DFT results

| Compound | System | Theory | Remark | Areal density of contacts between zinc in the film and nitrogen in the electrode [per nm²] | Minimum distance between Zn in the film and N in the electrode [Å] | Mean interfacial bond length between film Zn and electrode N [Å] | Areal density of contacts between magnesium in the film and nitrogen in the electrode [per nm²] | Minimum distance between Mg in the film and N in the electrode [Å] | Mean interfacial bond length between film Mg and electrode N [Å] |
|---|---|---|---|---|---|---|---|---|---|
| a shorted capacitor of wurtzite Zn0.67Mg0.33O (0001) between N-ended NbN(111) electrodes | 8 cation planes thick, ordered alloy with zigzag chains of the rarer cation, rock-salt NbN strained to fit the film, abrupt single-domain model, at the interface that the polarization points toward | r²SCAN+rVV10 | not checked against measurements; an electrode reconstructed | 7.3 | 2.01 | 2.01 | 3.7 | 2.08 | 2.08 |